PbF2 in Fm-3m, (111) surface; r2SCAN; valence band maximum below the vacuum level 6.69 eV
KLiSi2O5 in #4; r2SCAN; density ρ 2.57 g/cc; energy relative to the most stable decomposition products -16 meV per atom; E_coh per atom 5.69 eV/atom
Si: silicon with 2 C and 2 O added, structure 5f6434; our DFT code (PBEsol); energy change from the start -2.58 eV
LaIrZnAs2 in #129; r2SCAN; cell volume per atom 19.7 Å3/atom
Ba2Ru3ZnP4 in P4/nmm; r2SCAN+rVV10; density ρ 6.37 g/cc; energy relative to the most stable decomposition products 7 meV per atom; E_coh per atom 5.05 eV/atom; N(EF) 0.26 per eV per atom
cubic BN crystal with 10^18 beryllium atoms per cubic centimeter, grown at a temperature of 900 °C and an anion share of 0; VASP (PBEsol with hybrid band edges); log10 of the solubility limit in cm⁻³ 13.73
Cs3InV2O8 in #164; HSE06; calculated Eg^dir 5.10 eV
KCu5S3 in #125; r2SCAN; cell volume per atom 16.1 Å3/atom